Calculated properties

[DFT (PBEsol)] Cu self-diffusion along the Σ9 (114)[1-10] symmetric tilt grain boundary in fcc Cu (remark: the same calculation in r2SCAN missed its lab check): E_a along [1-10], with any defect formation energy included = 1.26 eV, E_a along [22-1], with any defect formation energy included = 1.58 eV, change in diffusion activation energy from bulk to boundary (direction of lowest activation energy) = -0.81 eV
[DFT (PBEsol)] diffusion of chromium along a Σ7 (321)[-111] symmetrical tilt grain boundary in face-centered cubic gold (remark: the same calculation in r2SCAN missed its lab check): E_a along [-111], with any defect formation energy included = 1.01 eV
[DFT (PBEsol)] H diffusion along the Σ3 (111)[1-10] symmetric tilt grain boundary in bcc Mo (remark: the same calculation in r2SCAN missed its lab check): E_a along [1-10], with any defect formation energy included = 0.64 eV, E_a along [11-2], with any defect formation energy included = 0.64 eV, change in diffusion activation energy from bulk to boundary (direction of lowest activation energy) = 0.48 eV, difference between grain-boundary and bulk activation energies plus segregation energy (lowest-barrier direction) = -0.50 eV
[r2SCAN meta-GGA] O diffusion along the coincidence interface of Rh(111) with O-terminated α-quartz SiO2(0001), matched at 13:4 surface cells, rotated by 13.9°, SiO2 strained by -1.5% and -1.5% (remark: this method missed its lab check; an idealized interface): E_a along [-101], with any defect formation energy included = 1.67 eV, E_a along [1-21], with any defect formation energy included = 1.67 eV, change in diffusion activation energy from bulk to boundary (direction of lowest activation energy) = 0.15 eV, difference between grain-boundary and bulk activation energies plus segregation energy (lowest-barrier direction) = -1.90 eV
[DFT (PBEsol)] Cu self-diffusion along the coincidence interface of Cu(111) with C-terminated 3C-SiC(-1-1-1), matched at 13:9 surface cells, rotated by 13.9°, SiC strained by -1.4% and -1.4% (remark: the same calculation in r2SCAN missed its lab check; an idealized interface): E_a along [-101], with any defect formation energy included = 1.29 eV, E_a along [1-21], with any defect formation energy included = 1.29 eV
[rev-vdW-DF2] Cu self-diffusion along the coincidence interface of Cu(111) with two sheets of 2H-MoS2, matched at 19:12 surface cells, rotated by 6.6°, MoS2 strained by -0.2% and -0.2% (remark: the same calculation in r2SCAN missed its lab check; an idealized interface): E_a along [-101], with any defect formation energy included = 1.14 eV, E_a along [1-21], with any defect formation energy included = 1.14 eV, change in diffusion activation energy from bulk to boundary (direction of lowest activation energy) = -0.70 eV
[r2SCAN meta-GGA] C diffusion along the coincidence interface of Rh(111) with Si-terminated 3C-SiC(111), matched at 4:3 surface cells, rotated by 30°, SiC strained by 0.7% and 0.7% (remark: this method missed its lab check; an idealized interface): E_a along [-101], with any defect formation energy included = 1.38 eV, E_a along [1-21], with any defect formation energy included = 1.38 eV, change in diffusion activation energy from bulk to boundary (direction of lowest activation energy) = -0.23 eV, difference between grain-boundary and bulk activation energies plus segregation energy (lowest-barrier direction) = -0.63 eV
[r2SCAN meta-GGA] F diffusion along the Σ3 (112)[1-10] symmetric tilt grain boundary in bcc W (remark: this method missed its lab check): E_a along [1-10], with any defect formation energy included = 1.28 eV, E_a along [11-1], with any defect formation energy included = 1.17 eV, change in diffusion activation energy from bulk to boundary (direction of lowest activation energy) = 0.22 eV, difference between grain-boundary and bulk activation energies plus segregation energy (lowest-barrier direction) = -0.93 eV